Calculated properties

formula & space group & system & theory & result \\
\hline
RhCuAl2 & P4/mmm & +2% biaxial strain in the (001) plane & r²SCAN & average volume per atom 13.3 Å³/atom \\
monoclinic SnSiO$_4$ & C2 & - & PBEsol+D3 & average volume per atom 16.0 Å³/atom \\
orthorhombic AlGaNSb & Pmm2 & - & GGA-PBE & theoretical density 5.091 g/cm3; mean distance to the closest neighbouring atom 2.160 Å; a 3.293 Å; lattice parameter b 4.027 Å; unit-cell parameter c 5.718 Å; mean distance d$_{avg}$ of the 4 nearest atoms from the Sb site 2.723 Å \\
trigonal Zn$_2$Hg$_2$S$_3$Te & P3m1 & [1$\bar{1}$00], [0001] shear strain component = +4.5% & Stillinger-Weber (force field) & energy difference ΔE with respect to the unstrained lattice 3.184 meV/atom; σ$_{shear}$ 0.911 GPa \\